According to HSE, the orthorhombic Sn2Si3C4Ge(010) surface (space group Imm2) (6.9 Å thin film) has a D(E) averaged from about 0.2 eV below to about 0.2 eV above EF of 0.132 states/eV per atom. At the HISS level, the (100) surface of Au4GaSnSb2 (space group I4/mmm) (14.0 Å film) shows a calculated energy band gap of 0.00 eV. At the r²SCAN level, the monoclinic IrYO4(001) surface (space group P2_1/c) (3.6 Å thin film) shows a specific surface energy of 1.18 J/m^2. According to HSE, the trigonal SrLi2Se2(11-20) surface (space group P-3m1) (12.9 Å thin film) has a calculated smallest valence-to-conduction band gap at the same k-point of 3.615 eV.